Simulation summary

We ran PBEsol ΔSCF on r²SCAN+rVV10 geometries on a surface Ru atom (bonded to H and 9 Ru; level with the adsorbate-free surface's top heavy atom; one of 2 alike) beside intact adsorbed SiMe3(NHSiMe3) on Ru(0001) (clean surface) (coverage 0.99 per nm²) (remark: its lab check passed, but had no case like this; at best metastable, as a reacted form is lower) and found that its ruthenium 3d5/2 electron binding energy below the Fermi level after calibration against a single experimental peak is 279.73 eV and its ΔBE(Ru 3d5/2) vs. the substrate peak is -0.26 eV.